Within HSE06@PBE, LaYO3 (space group P3m1) is found to have a calculated widest gap near the Fermi level of 5.808 eV and a calculated gap between filled and empty levels of 5.808 eV.